First-principles data

Crystal & Symmetry & Theory & Result \\
\hline
KLiTe & P4/nmm & hybrid DFT (HSE06) & computed least direct gap 3.37 eV \\
KSrSbO3 & R3m & hybrid DFT (HSE06) & computed least direct gap 4.79 eV \\
RuPdAs$_{4}$ & Fdd2 & DFT (PBEsol) & computed least direct gap 0.48 eV \\
Rb$_{2}$(NO$_{2}$)Cl & Pmc2$_{1}$ & HSE06+D3 & computed least direct gap 4.58 eV; density 3.27 g/cm³; energy above competing phases 19 meV/atom \\